DFT results

BaPbHfNbO6 (F-43m) by MACE-MPA-0 (machine-learned potential) (remark: doubtful: the cell and its end members may not have kept one structure) -> energy of mixing from Ba2HfNbO6 and Pb2HfNbO6 in the Fm-3m structure 0.350 meV/atom
MgPt2Ga (I4/mmm), neutral Mg vacancy, 32-atom cell by HSE06 -> density of states within about 0.4 eV of the Fermi level 0.180 states/eV per atom
Sc$_4$ZrTaCo$_6$ (I4/mmm, tetragonal) by PBEsol -> volume 15 Å³/atom
TiCo2Al (Imm2) by PBEsol+SOC -> density of states within about 0.2 eV of the Fermi level 0.635 states/eV per atom
Ti$_5$CuNi$_2$ (I4/mmm, tetragonal) by PBEsol -> bulk modulus 148 GPa
Ca2PtLi (Cm) by r2SCAN -> lattice constant a 7.367 Å, lattice constant b 4.249 Å, lattice constant c 7.478 Å, density 4.241 g/cm³, mean distance to the nearest neighbour 2.760 Å, mean distance from Ca to its 6 nearest neighbours 3.068 Å
PbSn$_3$Te$_3$Se (Amm2, orthorhombic) by HSE06 (remark: doubtful: it includes the strain energy of another functional's geometry) -> energy of mixing from PbSn3Te4 and PbSn3Se4 in the Cmmm structure 9.702 meV/atom
LaSc$_2$Ga$_2$ (100) (I4/mmm, tetragonal), film 8.8 angstroms in thickness by rMS-RPBEl -> density of states within about 0.2 eV of the Fermi level 1.130 states/eV per atom
MgTa$_2$S$_4$ (Imm2, orthorhombic), N$_{S}$ (4-fold site), 1 out of 20 by HSE06 -> computed widest gap near the Fermi level 0.402 eV, computed gap between filled and empty levels 0.000 eV
Ti$_3$Pt$_2$NiGe$_3$ (11$\bar{2}$0) (P3m1, trigonal), film 4.1 angstroms in thickness by N12-SX -> computed smallest direct gap 0.697 eV
W3Mo5 (Im-3m) by r2SCAN+SOC -> density of states within about 0.4 eV of the Fermi level 0.519 states/eV per atom
MgZrRh (Pnma, orthorhombic), Ir$_{Rh}$, 1 out of 8 by r2SCAN+rVV10 -> substitution energy -0.3 eV
Pd$_5$CuAs (P4/mmm, tetragonal), Pd$_{Cu}^{×}$, 28-atom supercell by WC -> density of states within about 0.4 eV of the Fermi level 0.638 states/eV per atom
Cs$_2$NaFeBr$_6$ (I4/mmm, tetragonal), Na$_{i}^{×}$, 30-atom supercell by HSE06 (remark: not the ground state; doubtful) -> computed widest gap near the Fermi level 0.876 eV
CsC$_2$O$_2$ (C2/m, monoclinic), Cs$_{i}^{×}$, 40-atom supercell by TASK -> computed widest gap near the Fermi level 2.284 eV, computed gap between filled and empty levels 0.269 eV
WMoC (P$\bar{3}$m1, trigonal), Mo$_{W}^{×}$, 24-atom supercell by PBEsol -> density of states within about 0.4 eV of the Fermi level 0.490 states/eV per atom
YRhAu2 (P4/mmm), neutral B interstitial, 32-atom cell, from the pure elements by r2SCAN -> formation energy 1.1 eV
Ta$_4$NbMo$_3$ (Pmmm, orthorhombic), V$_{Nb}^{×}$, 32-atom supercell by HSE12 -> density of states within about 0.4 eV of the Fermi level 0.740 states/eV per atom
CoPt3Ni2Al6 (C2/m) by BEEF-vdW (remark: not the ground state) -> density of states within about 0.4 eV of the Fermi level 0.410 states/eV per atom, spin polarisation near the Fermi level -12.63 %, largest spin moment on one atom 0.981 μB
InGa$_2$TeSe$_2$ (P1, triclinic), V$_{In}^{×}$ (next to 1 Ga and 3 Se), 36-atom supercell, elemental reference states by rVV10 -> formation energy 2.3 eV
ThNI (P4/nmm) by TASK -> computed band gap 3.6 eV
chalcopyrite CdGeP$_2$ (I$\bar{4}$2d, tetragonal), vanadium substitutional on cadmium, x_V = 10% by PBEsol+DMFT -> largest lasting moment of a d shell in the paramagnet 2.826 μB, largest instantaneous moment of a d shell 3.048 μB
P$_2$S$_7$ (P$\bar{1}$, triclinic) by HSE06+D3 -> lattice constant a 6.253 Å, lattice constant b 6.524 Å, lattice constant c 11.38 Å
BaCu$_2$Si (10$\bar{1}$0) (P6$_3$/mmc, hexagonal), film 10.7 angstroms in thickness by PBEsol -> work function 3.0 eV
Tl$_3$CoCl$_5$ (I4/mcm, tetragonal) by BEEF-vdW -> computed widest gap near the Fermi level 1.073 eV, computed gap between filled and empty levels 1.073 eV
ZrCuSn (P6$_3$mc, hexagonal), V$_{Cu}^{×}$, 36-atom supercell by r2SCAN -> density of states within about 0.4 eV of the Fermi level 0.374 states/eV per atom
Ga$_4$BNP$_4$ (Cm, monoclinic), Ga$_{i}^{×}$, 30-atom supercell by LDA -> computed widest gap near the Fermi level 0.346 eV, computed gap between filled and empty levels 0.000 eV
LiInP$_2$O$_7$ (P2$_1$, monoclinic), Na$_{Li}$, 1 out of 6 by HSE06 -> substitution energy 0.4 eV
γ-TiAl (P4/mmm), Mn substituting for Al, 1 in 16 by r2SCAN -> density of states within about 0.4 eV of the Fermi level 0.788 states/eV per atom
K2 O4 Pt1 Rb1 (I4̄m2, tetragonal), (100) surface, 15.8-Å-thick slab by BEEF-vdW -> work function 4.8 eV
CaRhZn (Pnma, orthorhombic) by HSE06 -> density of states within about 0.4 eV of the Fermi level 0.329 states/eV per atom
Ag$_2$CuSnS$_4$ (I$\bar{4}$, tetragonal) by BEEF-vdW -> density of states within about 0.4 eV of the Fermi level 0.629 states/eV per atom